Calculated properties

crystal  symmetry  system  theory  remark  density of states within about 0.4 eV of the Fermi level [states/eV per atom]
Sc6CdIn  P-6m2  Zr substituting for Sc (site 2 of 2), 1 in 18  DFT-PBE  doubtful: the average over energy may be far from the value at the Fermi level itself, and can even change the other way  1.343